crystal, symmetry, case, functional, theoretical bandgap energy [eV]
trigonal Al3As2P, P3m1, pressure: 1 GPa, GW (G0W0@LDA), 1.8
LuLaCrGa6, F-43m, -, DFT (LDA), 0.0
GeGa2Se2Te2, I-4m2, -, DFT (PBE), 0.0
orthorhombic O2Se, Pmc21, (001)-plane biaxial strain: +1%, PBEsol+D3(BJ), 3.3
rhombohedral Cu2KO3Rb, R-3m, pressure: 3 GPa, hybrid DFT (HSE06), 0.0
orthorhombic SSe2Sn4Te, Pmmm, -, DFT (LDA), 0.0
AgY2Ge2, P4/mbm, +1% biaxial strain in the (100) plane, DFT (r2SCAN), 0.0
tetragonal CrHfN3Zr, I4mm, -, SCAN, 0.0